According to r2SCAN+rVV10 shifted to the HSE06 gap, orthorhombic BaSrZnTe3 (space group Pnma, #62) has a zero-frequency electronic refractive index of 2.58, an electronic part of the relative permittivity (εel) of 6.63, a RI at 589 nm of 2.87, a long-wavelength Δn of 0.018, a birefringence at 589 nm of 0.028 and a photon energy at which the direct absorption coefficient reaches 1 μm⁻¹ of 2.24 eV.

According to r2SCAN+rVV10 shifted to the HSE06 gap, monoclinic Ra2Cu2NpSe5 (space group C2/m, #12) has a zero-frequency electronic refractive index of 2.72, an electronic part of the relative permittivity (εel) of 7.41, a RI at 589 nm of 2.66, a long-wavelength Δn of 0.327, a birefringence at 589 nm of 0.664 and a photon energy at which the direct absorption coefficient reaches 1 μm⁻¹ of 1.54 eV.

At the r2SCAN shifted to the HSE06 gap+SOC level, rhombohedral Rb3K3PbBr8 (space group R-3m, #166) shows a zero-frequency electronic refractive index of 1.70, an electronic part of the relative permittivity (εel) of 2.89, a RI at 589 nm of 1.75, a long-wavelength Δn of 0.002, a birefringence at 589 nm of 0.002 and a reciprocal dispersive power of 20.

According to r2SCAN shifted to the HSE06 gap, Rb2RhO4 (space group C2/m) has a zero-frequency electronic refractive index of 1.95, an electronic part of the relative permittivity (εel) of 3.80, a RI at 589 nm of 2.14, a long-wavelength Δn of 0.067, a birefringence at 589 nm of 0.150 and a photon energy at which the direct absorption coefficient reaches 1 μm⁻¹ of 1.67 eV.

At the r2SCAN shifted to the HSE06 gap level, trigonal Cs3Hg2CdF9 (space group P-3m1, #164) shows a zero-frequency electronic refractive index of 1.64, an electronic part of the relative permittivity (εel) of 2.68, a RI at 589 nm of 1.66, a long-wavelength Δn of 0.001, a birefringence at 589 nm of 0.001 and a reciprocal dispersive power of 40.

At the r2SCAN+U shifted to the HSE06 gap level, rhombohedral Li2NiCoF6 (space group R3, #146) shows a zero-frequency electronic refractive index of 1.50, an electronic part of the relative permittivity (εel) of 2.24, a RI at 589 nm of 1.51, a long-wavelength Δn of 0.003, a birefringence at 589 nm of 0.003 and a reciprocal dispersive power of 73.

According to r2SCAN+rVV10 shifted to the HSE06 gap, RbK(NH2)2 (space group Pm) has a zero-frequency electronic refractive index of 1.61, an electronic part of the relative permittivity (εel) of 2.59, a RI at 589 nm of 1.64, a long-wavelength Δn of 0.080, a birefringence at 589 nm of 0.109 and a reciprocal dispersive power of 28.

At the r2SCAN shifted to the HSE06 gap level, tetragonal Na2Cm2Ti3O10 (space group I4/mmm, #139) shows a zero-frequency electronic refractive index of 2.14, an electronic part of the relative permittivity (εel) of 4.59, a RI at 589 nm of 2.20, a long-wavelength Δn of 0.030, a birefringence at 589 nm of 0.026 and a reciprocal dispersive power of 26.

At the r2SCAN shifted to the HSE06 gap level, Na2AgZnF8 (space group P-1) shows a zero-frequency electronic refractive index of 1.70, an electronic part of the relative permittivity (εel) of 2.88, a RI at 589 nm of 1.87, a long-wavelength Δn of 0.416, a birefringence at 589 nm of 0.567 and a photon energy at which the direct absorption coefficient reaches 1 μm⁻¹ of 2.35 eV.

At the r2SCAN+rVV10 shifted to the HSE06 gap level, triclinic YS2Br2 (space group P-1, #2) shows a zero-frequency electronic refractive index of 2.08, an electronic part of the relative permittivity (εel) of 4.33, a RI at 589 nm of 2.23, a long-wavelength Δn of 0.267, a birefringence at 589 nm of 0.423 and a photon energy at which the direct absorption coefficient reaches 1 μm⁻¹ of 2.45 eV.

At the r2SCAN+rVV10 shifted to the HSE06 gap level, triclinic C7H5ON (space group P-1, #2) shows a zero-frequency electronic refractive index of 1.79, an electronic part of the relative permittivity (εel) of 3.22, a RI at 589 nm of 1.85, a long-wavelength Δn of 0.580, a birefringence at 589 nm of 0.656 and a reciprocal dispersive power of 17.

According to r2SCAN shifted to the HSE06 gap, triclinic BaZnSi3O8 (space group P-1, #2) has a zero-frequency electronic refractive index of 1.59, an electronic part of the relative permittivity (εel) of 2.53, a RI at 589 nm of 1.60, a long-wavelength Δn of 0.018, a birefringence at 589 nm of 0.019 and a reciprocal dispersive power of 70.